CH3O adlayer on the Al-terminated Al3Ti (110) facet, 1.4 nm² cell
functional: rev-vdW-DF2
work function for an areal density of 5.7 adsorbates per nm²: 2.80 eV
q_Bader per adsorbate (average, 5.7 nm⁻²): -0.96 e
work function for an areal density of 7.1 adsorbates per nm²: 2.57 eV
q_Bader per adsorbate (average, 7.1 nm⁻²): -0.97 e

amorphous multicomponent oxide with In, Ga and Zn cations in a mole ratio of 4:1:1, O atom (neighbours Ga at 1.82 Å (which has 3 O), In at 2.15 Å (5 O), In at 2.24 Å (6 O), In at 2.37 Å (6 O); 4.18 Å from the defect) at an O vacancy holding one H (charge 0; as H on metal; the missing O was bonded to 3 In and 1 Ga; nearest metals In at 2.1 Å, In at 2.4 Å, Ga at 2.6 Å, In at 3.0 Å and In at 3.0 Å)
functional: r2SCAN
remark: not checked against measurements; a learned potential made the glass; this form is never the stable one in HSE06
¹⁷O a_iso: -29.7 MHz
¹⁷O hyperfine principal value (smallest in magnitude): -18.9 MHz
intermediate-magnitude principal value of the ¹⁷O hyperfine tensor: -19.2 MHz
largest-magnitude ¹⁷O A-tensor principal component: -51.0 MHz

EI fragmentation pathway WO + e⁻ → W⁺ + O + 2e⁻ (gas phase)
functional: PBE0-D3(BJ)//ωB97X-D3(BJ)
remark: not checked against measurements; includes a large, rough spin-orbit shift; a ground state's spin is unsure
thermochemical onset at 0 K: 14.62 eV

MoSi2 (I4/mmm), (101) surface, outer planes as cut: Si/Si/Mo/Si at depths of 0.0/1.0/2.0/3.0 Å, axes: 3.2 × 3.2 × 7.9 Å
functional: optB88-vdW//rev-vdW-DF2
remark: not checked against measurements
work function φ: 5.76 eV
experimental value: MoSi2 (I4/mmm): work function 4.73 eV

initially bare MgO(100), after replacing 2.8 O per nm² by 2 Cl each, removal of one surface atom as MgCl2(g), 1.41 nm² cell
functional: r2SCAN+rVV10
remark: not checked against measurements; a rebuilt layer, which a real surface needn't reach; an upper bound
lowest-energy removal cost among the sites examined, any ligands taken off the surface: 2.57 eV

amorphous Si3N4 with 4.3 NH2 and 4.3 NH per nm², carrying the product of Ru(dmbd)(CO)3 → Ru(dmbd)(CO)2* + CO, reaction Ru(dmbd)(CO)2* + H2 → Ru(dmbd)(CO)(H2)* + CO (with the co-reactant's H-H bond parted), 1.16 nm² cell
functional: rev-vdW-DF2//r2SCAN+rVV10
remark: not checked against measurements; its edge-sharing tetrahedra may be unusually reactive; one patch of a glass that a learned potential made; the slab has a lower form
energy of the adsorbed products relative to the separated reactants: 1.33 eV
reaction energy from the separated reactants to the separated products: 1.38 eV
desorption energy of the gaseous by-product: 0.05 eV

the gas-phase ligand exchange Al(CH3CH(CH3)O)(CH3)2 + AlCl3 → Al(CH3CH(CH3)O)(CH3)Cl + Al(CH3)Cl2
functional: ωB97X-D3(BJ)
ΔrS(298 K, 1 bar): -5.4 J/(mol K)
ΔZPE of reaction: 2.1 kJ mol⁻¹

gaseous HiPr-amd, HiPr-amd: N,N'-diisopropylacetamidine
functional: PBE0-D3(BJ)
N–H distance: 1.00 Å